Calculated properties

Task: estimate the r2SCAN result for Ti12AgIn3 [P4/mmm].
Answer: electronic DOS in a window of about ±0.4 eV centered on the Fermi energy 1.248 states/eV per atom

Task: estimate the PBEsol result for V_Ca⁰ (site 2 of 2) in LiCa₂AgCl₆ [R3] (vs. pure elements, 30 atoms/cell).
Answer: formation energy E_f 7.84 eV

Task: estimate the PBEsol result for silver zinc phosphate [I4̄].
Answer: theoretical VBM–CBM gap 1.78 eV

Q: What does r2SCAN give for V_Ge⁰ (site 4 of 9) in Sn₃Ge₁₃ [Cm] (cell size N_atoms = 32)?
A: The average outward movement of the atoms coordinating the defect site is -0.287 Å and the maximum host-atom displacement Δr_max is 0.368 Å.

Q: What does r2SCAN+rVV10 give for a neutral La vacancy (7-fold site) in La3Pt3Ge [P-1] (28-atom cell)?
A: The electronic DOS in a window of about ±0.4 eV centered on the Fermi energy is 0.648 states/eV per atom.

Task: estimate the r2SCAN result for Hᵢ⁰ in In₃AlP₃Sb [Cm] (vs. pure elements, 32 atoms/cell) (remark: doubtful).
Answer: formation energy E_f 1.47 eV

Task: estimate the PBEsol result for Mn_Cu in NbMo₄Pt₂Cu [P4̄m2] (substitution level 1/4).
Answer: electronic DOS in a window of about ±0.4 eV centered on the Fermi energy 0.819 states/eV per atom, electron spin polarization in an energy window around E_F -1.10 %, total spin magnetic moment of the cell 2.332 Bohr magnetons and largest local spin magnetic moment μ_spin 2.215 Bohr magnetons

Task: estimate the r2SCAN result for Au substituting for Ge in post-perovskite MgGeO3 [Cmcm] (1 in 6).
Answer: theoretical gap between the highest occupied and lowest unoccupied levels 0.116 eV

Q: What does PBEsol give for the MgZrPd₂(110) surface [Fm3̄m] (6.9 Å thick)?
A: The theoretical VBM–CBM gap is 0.00 eV.

Q: What does PET-MAD-S 1.6 (machine-learned potential) give for Cd₄HgS₄Te [Cm]?
A: The volume per atom is 27.2 Å^3/atom.

Q: What does vdW-DF3-opt1 give for the BaLa₂O₂(101) surface [I4/mmm] (8.1 Å thick)?
A: The WF is 2.47 eV.

Q: What does LDA give for the MgHfIr₂(110) surface [P4/mmm] (6.8 Å thick)?
A: The WF is 4.49 eV.

Q: What does HSE06 give for the cobalt phosphoselenide(100) surface [Pca2₁] (11.0 Å thick)?
A: The mean NN distance is 2.231 Å, the film thickness measured between the outermost atomic centers is 9.729 Å and the separation of the closest pair of atoms is 2.149 Å.

Q: What does HSE06 give for Ir_W in Ba₃W₂O₉ [R3̄c] (substitution level 1/4) (remark: doubtful)?
A: The theoretical largest spacing between adjacent energy levels near the Fermi level is 2.537 eV.

Task: estimate the MACE-MPA-0 (machine-learned potential) result for Cu substituting for Ni in MnFe4Pt3Ni2 [C2/m] (1 in 6).
Answer: substitution energy E_sub 0.30 eV

Task: estimate the HSE06 result for LaCuPdSb2 [P4/nmm].
Answer: electronic DOS in a window of about ±0.4 eV centered on the Fermi energy 0.329 states/eV per atom